r2SCAN gives Sc6InSnC2 (Fm-3m) (remark: doubtful: it includes the strain energy of another functional's geometry) a ΔH_mix relative to Sc3InC (Pm-3m) and Sc3SnC (Pm-3m) of -11.26 meV per atom.